DFT results

Within PBE+D3(BJ), GeSSe (P3m1) (+0.5% strain applied along the [11̄00] axis) (remark: without LO-TO splitting) is found to have a top zone-centre optical mode of 349 cm-1.
SiGe₃ (P4̄m2) ((001) in-plane biaxial strain of +3.6%, no out-of-plane cell relaxation) was studied in Tersoff (force field) (remark: without LO-TO splitting), where its top zone-centre optical mode equals 402 cm-1.